rev-vdW-DF2 run on Ti in place of one Ir atom 0.6 Å below the Si-terminated IrSi(011) surface, axes b < a < c (remark: this method missed its lab check on pure metals) finished: substitution energy E_sub (Ti on the Ir site, elemental solid reference states) = 0.16 eV, energy of the impurity at this site relative to the same kind of site 3.5 Å deep (negative means more stable here) = 0.32 eV
ωB97X-D3(BJ) run on reactant complex of the gas-phase abstraction Pt(acac)2 + OH → Pt(CH3C(O)CHC(CH2)O)(acac) + H2O, doublet; acac: acetylacetonate finished: entropy change from the isolated reactants at 298 K and 1 bar = -104.8 J/(mol K), Σq_Hirshfeld (atoms of reactant 1) = 0.09 e, net spin population on the first reactant fragment = 0.01
transition-state theory on HSE06-D3(BJ)//r²SCAN+rVV10 run on amorphous Al₂O₃ with 7.2×10¹⁴ OH/cm², reaction [C4H9O3P]H* + MoF6 → [C4H9O3P]MoF5* + HF at a full inhibitor layer of butylphosphonic acid (bound by BuPO3H2 + OH* → PC4H10O3* + H2O; 5.4 per nm²), 1.11 nm² supercell, gas pressure 10 Pa (remark: not checked against measurements; one patch of a glass that a learned potential made; the reference layer relaxed to a lower form; the slab has a lower form; with estimated vibrations) finished: Arrhenius activation energy Ea with the adsorbed state as initial state, T = 400 °C = 1.72 eV, log10[k(400 °C)/s⁻¹] for the adsorbed precursor state reacting = -1.8, lg(k_rev/s⁻¹), T = 400 °C = 7.6, log10 of the reaction probability per surface collision at 400 °C = -15.5
ωB97M-V/SMD//B3LYP-D4 run on Si-O scission intermediate (SiO₂ model cluster: Si(OSiH₃)₂F-OSiH₃, etching species: H₂F₃⁻, solvent: water), 3 further explicit waters, etchant at 1 mol/L, associative path; at this point: adduct finished: Si–O(leaving group) Wiberg bond index = 0.65, charge of the central Si in Knizia's intrinsic atomic orbital scheme = 1.93 e, IAO partial charge of the leaving oxygen atom = -1.00 e
harmonic transition-state theory on optB88-vdW//rev-vdW-DF2 run on the reaction ZnF2* → ZnF* + F* on Rh(111) (remark: the same calculation in rev-vdW-DF2 missed its lab check on barriers) finished: log10 of the forward rate coefficient in s⁻¹ at 200 °C = 11.2, log10 of the forward rate coefficient in s⁻¹ at 300 °C = 11.5, log10 of the forward rate coefficient in s⁻¹ at 400 °C = 11.7, log10(k_rev/s⁻¹) at 300 °C, per site at unit coverages = 11.2, log10 of the reaction probability per gas-surface collision at 300 °C = 0.0
BEEF-vdW on rescaled rev-vdW-DF2 geometries run on Mg-substituted PtSi(011) (Si-terminated, one Si → Mg, site depth 3.1 Å), crystal axes b, a, c in order of increasing length (remark: the same calculation in rev-vdW-DF2 missed its lab check on pure metals) finished: substitution energy E_sub (Mg on the Si site, elemental solid reference states) = -0.60 eV, energy of the impurity at this site relative to the same kind of site 5.1 Å deep (negative means more stable here) = -0.13 eV
ωB97M-V/SMD//B3LYP-D4 run on the aqueous cleavage of the Ga-N bond of GaCl2(H2O)-NH2 (a cluster model of GaN) by HF, 3 further explicit waters, etchant at 1 mol/L, a path on which the metal first binds the new group (remark: this method missed its lab check; includes the metal's uptake of water; the metal may hold too few waters) finished: Gibbs free energy of association of the separated reactants into the reactant complex at 25 °C = 15.6 kJ mol⁻¹, activation free energy ΔG‡ from the isolated reactants to TS1 at 25 °C (H transfer with formation of the Ga-F bond) = 35.9 kJ mol⁻¹, ΔG(separated reactants → intermediate) at 25 °C, with the bond still intact and a new ligand other than water on the metal = 0.3 kJ mol⁻¹, free-energy change from the separated reactants to the second transition state (Ga–N bond scission accompanied by hydrogen transfer) at 25 °C = 48.0 kJ mol⁻¹, product-complex free energy at 25 °C, referenced to the free reactants = -9.5 kJ mol⁻¹
HSE06-D3(BJ)//r²SCAN+rVV10 with a CCSD(T) cluster correction run on amorphous SiO2 with 4.1 OH per nm², etch step (*O)SiF3 + H2(g) → *OH + SiHF3(g) (H2 breaking the last Si-O back bond; once the site has reacted with 2 HF), at the Si that starts bonded to F at 1.56, F at 1.57, F at 1.57 and O at 1.60 Å, whose 1.60 Å bond breaks, 1.45 nm² cell (remark: r2SCAN+rVV10 missed its lab check on barriers; one patch of a glass that a learned potential made; one site of one small amorphous model; the surface is metastable, as it has a lower form) finished: Ea (from the adsorbed state) = 2.68 eV, transition state energy ETS referenced to the free reactants = 2.59 eV, reverse barrier from the adsorbed products = 1.70 eV